r²SCAN run on Sr7CaMn4Fe4O24 (R3m), species: O2 finished: O2 removal energy averaged over the entire O2 content = 8.18 eV per molecule, theoretical weight loss on complete O2 release = 25.9 %